First-principles data

Task: estimate the GGA-PBEsol result for the neutral V_Ag defect in AgCu3 [P4/mmm, tetragonal] (32-atom cell).
Answer: density of states within about 0.4 eV of the Fermi energy 0.299 states/eV per atom

Task: estimate the r²SCAN+SOC result for MgAg11Bi4Se16 [I-4m2].
Answer: density of states within about 0.4 eV of the Fermi energy 0.521 states/eV per atom

Task: estimate the AM05 result for Ca2Ir3RhSn4 [P-4m2, tetragonal].
Answer: density of states within about 0.4 eV of the Fermi energy 0.500 states/eV per atom

Q: What does GGA-PBEsol give for La2P3Pd4 [C2, monoclinic]?
A: The density of states within about 0.4 eV of the Fermi energy is 0.261 states/eV per atom.

Q: What does r²SCAN+SOC give for Mo2N3Ta [P-31m, trigonal]?
A: The density of states within about 0.4 eV of the Fermi energy is 0.405 states/eV per atom.

Task: estimate the rev-vdW-DF2 result for the Re_Mo defect in MoRuTaV [P4mm, tetragonal] (1 in 8).
Answer: density of states within about 0.4 eV of the Fermi energy 0.639 states/eV per atom

Q: What does HSE give for the neutral O_i defect in IrN3Sr3 [P63/m, hexagonal] (28-atom cell)?
A: The density of states within about 0.4 eV of the Fermi energy is 0.421 states/eV per atom.

Q: What does HSE give for the neutral Au_Zr defect in Al3AuPt2Zr3 [P31m, trigonal] (54-atom cell)?
A: The density of states within about 0.4 eV of the Fermi energy is 0.407 states/eV per atom.